Computed values

ZrTi<sub>5</sub> (P-6m2)
functional: DFT-PBEsol
near-Fermi-level density of states (DOS, window half-width ≈ 0.4 eV): 1.205 states/eV per atom

RbO (Immm), (100) surface, 4.2 Å film
functional: TPSS
remark: doubtful: it includes the strain energy of another functional's geometry
surface energy γ: 0.30 J/m2